First-principles data

We ran rev-vdW-DF2 on the formation of cyclo[CH2CHCHCHCHCH]* and H* from 1,3-cyclohexadiene adsorbed on Mo(321) (chd: 1,3-cyclohexadiene) (remark: not checked against measurements) and found that its ΔEr (each adsorbed species calculated separately) is -0.51 eV.